Computed values

r²SCAN gives neutral hydrogen in an interstitial position in tetragonal MgIr2In (P4/mmm) (32-atom supercell) a maximum host-atom displacement of 0.084 Å. r²SCAN gives a neutral native scandium interstitial in rhombohedral ScCr2AlO6 (R3) (40-atom supercell) a maximum host-atom displacement of 0.335 Å. r²SCAN predicts that a neutral B interstitial in Ta5WAl2C4 (P-3m1) (48-atom cell) has a maximum host-atom displacement of 0.301 Å. r²SCAN gives a neutral native indium interstitial in rhombohedral InAl5As6 (R3) (24-atom supercell) a maximum host-atom displacement of 0.284 Å. r²SCAN gives a neutral Cd interstitial in RaCd2P2 (I4/mmm) (25-atom cell) a maximum host-atom displacement of 0.961 Å. r²SCAN predicts that a neutral native cadmium interstitial in rhombohedral Cd7Se6Te (R3m) (42-atom supercell) has a maximum host-atom displacement of 0.237 Å. r²SCAN gives a neutral missing palladium atom in tetragonal BaPd4SnP2 (P4/mmm) (32-atom supercell) a maximum host-atom displacement of 0.235 Å. r²SCAN predicts that a neutral O interstitial in Pb6Cd2SeTe7 (Pm) (32-atom cell) has a maximum host-atom displacement of 0.772 Å. r²SCAN gives neutral helium in an interstitial position in cubic Cs2MoBr6 (Fm-3m) (36-atom supercell) a maximum host-atom displacement of 0.017 Å. r²SCAN gives neutral argon in an interstitial position in orthorhombic CsCuSe4 (P2_12_12_1) (48-atom supercell) a maximum host-atom displacement of 0.483 Å. PBEsol gives a neutral native copper interstitial in monoclinic SrCu12 (C2/m) (26-atom supercell) a maximum host-atom displacement of 1.377 Å. r²SCAN gives neutral carbon in an interstitial position in rhombohedral Sc2BiTe (R3m) (28-atom supercell) a maximum host-atom displacement of 0.564 Å. r²SCAN+D3(BJ) gives a neutral Li interstitial in ZrSnS3Te (P3m1) (24-atom cell) a maximum host-atom displacement of 0.070 Å. r²SCAN gives neutral nitrogen in an interstitial position in monoclinic HfTa5W6 (C2/m) (24-atom supercell) a maximum host-atom displacement of 0.268 Å. r²SCAN gives a neutral O interstitial in K2RuF6 (P-3m1) (27-atom cell) a maximum host-atom displacement of 1.073 Å. r²SCAN gives a neutral calcium antisite on the gallium site in orthorhombic Ca5InGa2 (Fmmm) (32-atom supercell) a maximum host-atom displacement of 0.732 Å. r²SCAN predicts that a neutral native strontium interstitial in tetragonal Sr2AuAl7 (P4mm) (40-atom supercell) has a maximum host-atom displacement of 1.465 Å. r²SCAN predicts that a neutral native arsenic interstitial in triclinic Ga4Al3As7 (P1) (42-atom supercell) has a maximum host-atom displacement of 1.191 Å. r²SCAN+D3(BJ) gives a neutral native tin interstitial in trigonal Sn2GeS3Se3 (P3m1) (36-atom supercell) a maximum host-atom displacement of 3.288 Å. PBEsol gives a neutral H interstitial in Ba4Ca3Mg (P4/mmm) (32-atom cell) a maximum host-atom displacement of 0.147 Å. r²SCAN predicts that a neutral Se interstitial in Hf2Se3 (P21/m) (30-atom cell) has a maximum host-atom displacement of 0.559 Å. r²SCAN gives a neutral N interstitial in Ti5Si3O (P63/mcm) (36-atom cell) a maximum host-atom displacement of 0.522 Å. r²SCAN predicts that neutral oxygen in an interstitial position in tetragonal Rb2Sc2Bi2Se (I4/mmm) (35-atom supercell) has a maximum host-atom displacement of 1.633 Å. r²SCAN gives neutral nitrogen in an interstitial position in tetragonal CaNiCuSi2 (I-4m2) (25-atom supercell) a maximum host-atom displacement of 0.467 Å.